orthorhombic Sn₂Se₃ (tin sesquiselenide) (Pnma), (001) face, film thickness 14.3 Å by GGA-PBEsol -> conduction band minimum below the vacuum level 4.82 eV
monoclinic RhNbO₄(010) surface (P2/c), film thickness 17.1 Å by HISS -> conduction band minimum below the vacuum level 5.36 eV
4H-cadmium(II) bromide, atomically thin sheet, 2L by r²SCAN+D3(BJ) -> conduction band minimum below the vacuum level 3.83 eV
monoclinic GeSbSe (C2/m), atomically thin sheet, 2L by rev-vdW-DF2 -> conduction band minimum below the vacuum level 4.63 eV
monoclinic Mn₂SnS₆ (C2/m), atomically thin sheet, 2L by HISS -> conduction band minimum below the vacuum level 5.79 eV
InSnTe, atomically thin sheet by HSE12 -> conduction band minimum below the vacuum level 4.21 eV
YAgS₂, (001)-oriented film, ~12 Å thick, indexed on the ordered crystal's axes by HISS -> conduction band minimum below the vacuum level 3.13 eV
monoclinic Al₂Ge₂O₇(001) surface (C2/c), film thickness 4.6 Å by DFT-LDA -> conduction band minimum below the vacuum level 3.54 eV
tetragonal CsRbH₂Cl₄(100) surface (I422), film thickness 14.3 Å by HISS+SOC -> conduction band minimum below the vacuum level 1.27 eV
monoclinic Tl₂HfSe₃(010) surface (P2₁/m), film thickness 5.9 Å by EV93 -> conduction band minimum below the vacuum level 3.17 eV
cubic K₂NiF₆ (potassium hexafluoronickelate) (Fm3̄m), (110) face, film thickness 8.6 Å by r²SCAN+rVV10 -> conduction band minimum below the vacuum level 6.43 eV
monoclinic Sb₄STe₅ (C2/m), atomically thin sheet, 1-layer by r²SCAN+D3(BJ) -> conduction band minimum below the vacuum level 4.21 eV
MnS₂ (manganese disulfide), atomically thin sheet by HISS -> conduction band minimum below the vacuum level 5.57 eV
trigonal RbNiInCl₆(112̄0) surface (P312), film thickness 6.3 Å by r2SCAN meta-GGA -> conduction band minimum below the vacuum level 5.05 eV
monoclinic Cs₂Cd₂SnTe₄(010) surface (C2/m), film thickness 9.3 Å by HSE06 hybrid DFT -> conduction band minimum below the vacuum level 2.48 eV
monoclinic Ga₆PAs₅(010) surface (Cm), film thickness 11.9 Å by GGA-PBEsol -> conduction band minimum below the vacuum level 4.12 eV
rhombohedral Na₄AgI₅(112̄0) surface (R3̄m), film thickness 8.9 Å by HSE12 -> conduction band minimum below the vacuum level 2.24 eV
Cs2MgI4 (I4/mmm), (100) surface, 14.5 Å film by HSE06 hybrid DFT -> conduction band minimum below the vacuum level 2.47 eV
trigonal Ge₂Si(101̄0) surface (P3̄m1), 13.7 Å layer with hydrogen surface passivation by DFT-LDA -> conduction band minimum below the vacuum level 3.81 eV
CdZn4S2Te3 (R3m), (11-20) surface, 6.2 Å film by GGA-PBEsol -> conduction band minimum below the vacuum level 3.70 eV
monoclinic SrSbO₂Cl(110) surface (P2₁/m), film thickness 10.5 Å by GGA-PBEsol -> conduction band minimum below the vacuum level 2.82 eV
Mo₂SSe₂Te, P_{Se} (site 2 of 2) in a sheet, 1 of 12 replaced by GGA-PBEsol (remark: doubtful) -> conduction band minimum below the vacuum level 4.66 eV
InGaBi2 (I-42d), (110) surface, 4.6 Å film by BEEF-vdW -> conduction band minimum below the vacuum level 3.92 eV
MgF2 (Pbcn), (010) surface, 8.3 Å film by r2SCAN meta-GGA -> conduction band minimum below the vacuum level 1.61 eV
orthorhombic Al₄CO₄ (aluminum tetraoxycarbide) (Cmc2₁), (010) face, film thickness 8.6 Å by GGA-PBEsol -> conduction band minimum below the vacuum level 4.99 eV
trigonal CdZn₂Se₃(112̄0) surface (P3m1), film thickness 6.1 Å by r2SCAN meta-GGA -> conduction band minimum below the vacuum level 3.75 eV
trigonal Cs₂CaCdI₆(101̄0) surface (P3̄m1), film thickness 21.4 Å by GGA-PBEsol -> conduction band minimum below the vacuum level 3.09 eV
monoclinic CoC₄N₂H₈O₄ (C2/m), atomically thin sheet, 1-layer by r²SCAN+rVV10 -> conduction band minimum below the vacuum level 3.37 eV
tetragonal U₂N₂Te(101) surface (I4/mmm), film thickness 7.3 Å by HSE06 hybrid DFT (remark: doubtful) -> conduction band minimum below the vacuum level 1.79 eV
monoclinic BiIn₃Te₆ (P2₁/m), atomically thin sheet, 1-layer by HSE06+D3(BJ) -> conduction band minimum below the vacuum level 4.18 eV
LiCaGaF6 (P312), (11-20) surface, 7.6 Å film by r2SCAN meta-GGA -> conduction band minimum below the vacuum level 2.68 eV
InCl3, sheet by GGA-PBEsol -> conduction band minimum below the vacuum level 4.15 eV